DFT results

* Pb2Sn2AsSb3 (C2, no. 5), lattice fixed to that of Cd2Sn2AsSb3: LDA density of states within about 0.2 eV of the Fermi energy 0.338 states/eV per atom
* KAlO2 (P6_3/mmc, no. 194): DD-r2SCANH calculated energy band gap 8.03 eV